Q: What does rev-vdW-DF2 give for atomic O adsorbed on Mo(321) precovered with 5.4 I per nm² (1.11 nm² cell)?
A: The minimum adsorbate–surface O–Mo distance is 1.99 Å.